1. Ge, nearest-neighbor Oᵢ–N_Ge pair, at the measured lattice, charge +1, Cs symmetry, local vibrational mode: the 2nd highest of 5: r2SCAN harm. freq. 524 cm-1, harmonic vibrational frequency (64-site supercell, single k-point) 522 cm-1, harmonic wavenumber after ¹⁶O → ¹⁸O isotopic substitution of the defect's oxygen 522 cm-1, harmonic vibrational frequency with the defect's ¹⁴N replaced by ¹⁵N 509 cm-1